Computed values

HfMo3N4 (Pm-3m), on the lattice of HfTi3N4 by PBEsol+SOC -> density of states within about 0.2 eV of the Fermi energy 0.712 states/eV per atom
cubic ZnNiRuTa (F-43m, cubic) by HSE06 hybrid DFT -> density of states within about 0.2 eV of the Fermi energy 0.586 states/eV per atom, average electron speed at the Fermi level 4.395 10⁵ m/s, C11 166.4 GPa, C12 251.2 GPa, C44 104.3 GPa
RhPdZnGa (P4mm) by r2SCAN meta-GGA -> density of states within about 0.2 eV of the Fermi energy 0.311 states/eV per atom, average electron speed at the Fermi level 6.138 10⁵ m/s, free-carrier plasma energy averaged over all directions 5.475 eV, in-plane Drude plasma frequency 5.813 eV, mean ρ0 × λ over crystal directions 13.45 10⁻¹⁶ Ω m², in-plane ρλ product 11.52 10⁻¹⁶ Ω m²
tetragonal Au₂YMg₂ (I4/mmm, tetragonal) by HSE06 hybrid DFT -> density of states within about 0.2 eV of the Fermi energy 0.420 states/eV per atom
tetragonal Al₄Au₅Hf (P4/mmm, tetragonal) by HISS -> density of states within about 0.2 eV of the Fermi energy 0.322 states/eV per atom
hexagonal AlTaTiC (P6₃mc, hexagonal) by HISS+SOC -> density of states within about 0.2 eV of the Fermi energy 0.256 states/eV per atom
monoclinic SnPdTe₄ (C2/m, monoclinic) by vdW-DF2 -> density of states within about 0.2 eV of the Fermi energy 0.432 states/eV per atom
hexagonal Ta₅Sc (P-62m, hexagonal) by vdW-DF -> density of states within about 0.2 eV of the Fermi energy 1.298 states/eV per atom
orthorhombic SnGa₂Sr₃Ge (Imm2, orthorhombic) by HSE06 hybrid DFT -> density of states within about 0.2 eV of the Fermi energy 0.245 states/eV per atom, modulus of rigidity (Hill average) 30.72 GPa, Hill-averaged Young's modulus 73.60 GPa, Poisson's ratio (Voigt–Reuss–Hill average) 0.198, polycrystalline longitudinal sound velocity 4.131 km/s, isotropic aggregate VS 2.535 km/s
cubic Ag₃Ge (Pm-3m, cubic) by HSE06 hybrid DFT -> density of states within about 0.2 eV of the Fermi energy 0.261 states/eV per atom, average electron speed at the Fermi level 12.66 10⁵ m/s
Na2MoBr6 (R-3), -4.5% uniaxial strain along [11-20] by r2SCAN+rVV10 -> density of states within about 0.2 eV of the Fermi energy 0.360 states/eV per atom, spin polarization near the Fermi level 100 %, maximum local spin moment 1.673 μB, strain energy per atom 4.725 meV/atom, uniaxial stress (+ tensile, − compressive) -1.130 GPa
cubic InFeMn₂ (F-43m, cubic) by HSE06 hybrid DFT (remark: not the ground state) -> density of states within about 0.2 eV of the Fermi energy 0.350 states/eV per atom, spin polarization near the Fermi level -42.22 %, maximum local spin moment 4.419 μB
Pd5Li (Cmmm) by HSE06 hybrid DFT -> density of states within about 0.2 eV of the Fermi energy 0.727 states/eV per atom
trigonal Ti₆O (P-31m, trigonal), -2% (11-20) biaxial strain by r2SCAN meta-GGA -> density of states within about 0.2 eV of the Fermi energy 0.688 states/eV per atom, strain energy per atom 9.811 meV/atom, average in-plane stress (σxx + σyy)/2 (tensile > 0) -5.347 GPa
hexagonal InWTaC (P-6m2, hexagonal) by r2SCAN+SOC -> density of states within about 0.2 eV of the Fermi energy 0.426 states/eV per atom
VSn (P6/mmm) by vdW-DF3-opt2 -> density of states within about 0.2 eV of the Fermi energy 0.866 states/eV per atom